Computed values

Formula, Case, Functional, Remark, Result
aqueous cleavage of the Si-O bond of SiH(SiH3)2-OH (a cluster model of silicon) by acid hydrolysis with H3O⁺, "associative pathway, 3 additional explicit waters, etchant concentration 1 mol/L", LC-ωPBE-D3(BJ)/SMD//B3LYP-D4, "this method missed its lab check; the change with temperature is unreliable; probably too high, as the hydronium must stay beside the bond", decadic logarithm of the Eyring–Polanyi rate per bond in s⁻¹ at 80 °C with etchant at 1 mol dm⁻³ 3.3; decadic logarithm of the Eyring–Polanyi rate per bond in s⁻¹ at 160 °C with etchant at 1 mol dm⁻³ 3.4
monoclinic HfO2, "interstitial Rh (Rh_i), charge-state-specific ground-state geometry", HSE06, the supercell may bias an open shell's anisotropy; not checked against measurements, "lowest principal value of the elastic dipole tensor for q = +2, EF = E_VBM (positive = expansive) 3.4 eV; intermediate principal value of the elastic dipole tensor (positive = expansive) for charge state +2, Fermi level at the VBM 13.2 eV; largest eigenvalue of the defect force-dipole tensor at charge +2, with the Fermi level at the valence band edge (positive when the defect expands the lattice) 18.3 eV"